Simulation summary

Task: estimate the r2SCAN+rVV10 result for acetone adsorbed on Si(111), with one H on each top Si atom (coverage 0.87 per nm², intact) (remark: not checked against measurements; at best metastable, as a reacted form is lower in r2SCAN+rVV10).
Answer: adsorption energy E_ads (negative = exothermic) -0.23 eV

Q: What does r2SCAN+rVV10//rev-vdW-DF2 give for Cl atom on Ni-terminated δ-Ni2Si(100) with axes b < a < c and a CO precoverage of 5.7 nm⁻² (1.05 nm² cell) (remark: the same calculation in rev-vdW-DF2 missed its lab check on clean surfaces)?
A: The E_ads (negative if bound) is -3.38 eV and the adsorption energy difference from the bare surface (positive if weaker) is 0.31 eV.

Q: What does rev-vdW-DF2 give for CH3C(CH3)NH adsorbate on NiAl(100), Al-terminated (remark: this method missed its lab check)?
A: The E_ads (negative if bound) is -2.49 eV and the formation energy taking CH4(g), NH3(g) and H2(g) as reference states is 0.63 eV.

Task: estimate the rev-vdW-DF2 result for HF adsorbed on Si-terminated ZrSi2(021) (axes c < a < b) (remark: this method missed its lab check).
Answer: E_ads (negative if bound) -0.44 eV